According to HSE06 with spin-orbit coupling where it matters, over all directions, chalcopyrite ZnSnN2 [I-42d] has an electron band mass of 0.12 m_0. At the DFT (r2SCAN) level, Ge2ON2 [Cmc2_1] shows an electron band mass of 0.33 m_0. At the HSE06 with spin-orbit coupling where it matters level, Zn3InPTe3 [R3m] (carriers: both) shows an electron band mass of 0.13 m_0. At the r2SCAN, without spin-orbit coupling, over all directions level, Mg4SiN4 [Cmcm] shows an electron band mass of 0.30 m_0. According to HSE06 with spin-orbit coupling where it matters, over all directions, Tl2CaS2 [R-3m] has an electron band mass of 1.00 m_0. According to HSE06 with spin-orbit coupling where it matters, over all directions, InSiPS [Cmc2_1] has an electron band mass of 0.41 m_0. At the HSE06 with spin-orbit coupling where it matters, over all directions level, HfSnGeS4 [Pnma] (carriers: electrons) shows an electron band mass of 0.68 m_0. At the HSE06 with spin-orbit coupling where it matters level, HgGeF6 [R-3] shows an electron band mass of 0.57 m_0. At the r2SCAN+rVV10, without spin-orbit coupling, over all directions level, α-lead(II) oxide shows an electron band mass of 0.34 m_0. At the r2SCAN, without spin-orbit coupling level, ilmenite-type TiSnO3 [R-3] shows an electron band mass of 1.84 m_0. According to HSE06 with spin-orbit coupling where it matters, over all directions, BeGaNS [R3m] has an electron band mass of 0.23 m_0. According to r2SCAN, without spin-orbit coupling, over all directions, BaY4Si3O13 [P6_3] has an electron band mass of 1.92 m_0. According to HSE06 with spin-orbit coupling where it matters, over all directions, AgCd2InS4 [Cm] has an electron band mass of 0.18 m_0. According to HSE06 with spin-orbit coupling where it matters, over all directions, SrHgO2 [R-3m] has an electron band mass of 0.78 m_0. At the r2SCAN, without spin-orbit coupling level, BeTe [F-43m] shows an electron band mass of 0.38 m_0. According to HSE06 with spin-orbit coupling where it matters, over all directions, Sr5Sb2O2 [Ima2] has an electron band mass of 0.39 m_0. At the HSE06 with spin-orbit coupling where it matters level, GaGeSe [P3m1] shows an electron band mass of 0.13 m_0. At the r2SCAN+rVV10, without spin-orbit coupling level, SrPbSe2 [R-3m] shows an electron band mass of 0.27 m_0. At the r2SCAN, without spin-orbit coupling, over all directions level, bismuth pyrotitanate (Bi2Ti2O7) [Fd-3m] shows an electron band mass of 1.86 m_0. According to HSE06 with spin-orbit coupling where it matters, PbZnF6 [R-3] has an electron band mass of 0.66 m_0. At the HSE06 with spin-orbit coupling where it matters, over all directions level, Sc3Al3C2O5 [P6_3/mmc] shows an electron band mass of 0.50 m_0. At the HSE06 with spin-orbit coupling where it matters, over all directions level, orthorhombic germanium monosulfide shows an electron band mass of 0.22 m_0. At the r2SCAN, over all directions level, ordered Sn0.5Ge0.5Se [Pmn2_1] shows an electron band mass of 0.24 m_0. At the HSE06 with spin-orbit coupling where it matters level, ZrTeSe2 [Pmn2_1] (carriers: both) shows an electron band mass of 0.28 m_0. At the r2SCAN+rVV10 level, Cd2AsBr [Pmc2_1] shows an electron band mass of 0.14 m_0. At the HSE06 with spin-orbit coupling where it matters, over all directions level, Be3SiAs2Se2 [P-4m2] shows an electron band mass of 0.44 m_0. At the HSE06 with spin-orbit coupling where it matters, over all directions level, HgPt3S4 [P2_1/c] (carriers: electrons) shows an electron band mass of 0.67 m_0. According to HSE06 with spin-orbit coupling where it matters, HfSe2S [P2_1/m] (carriers: both) has an electron band mass of 0.28 m_0. According to HSE06 with spin-orbit coupling where it matters, over all directions, SrCdO2 [R-3m] has an electron band mass of 0.57 m_0. According to r2SCAN+rVV10, without spin-orbit coupling, over all directions, AgAlGeO4 [I-4] has an electron band mass of 0.38 m_0. According to r2SCAN, without spin-orbit coupling, over all directions, grossular (Ca3Al2Si3O12) has an electron band mass of 0.64 m_0. According to r2SCAN+rVV10, without spin-orbit coupling, over all directions, Bi2HfO4S [Pc] has an electron band mass of 0.32 m_0.